| Compound | System | Theory | Remark | ⁷¹Ga NMR quadrupolar coupling parameter C_Q [MHz] |
|---|---|---|---|---|
| InGaZnO<sub>4</sub> (amorphous) | Ga atom (bonded to 4 O; 3.59 Å from the defect) at an O vacancy holding one H (charge +1; as H on metal; the missing O was bonded to 1 In and 3 Zn; nearest metals Zn at 1.9 Å, Zn at 2.0 Å, In at 2.0 Å, Zn at 2.8 Å and Zn at 3.3 Å) | LAK on r²SCAN geometries | such values missed their lab check; a learned potential made the glass; includes a lasting rearrangement of the glass | 16.4 |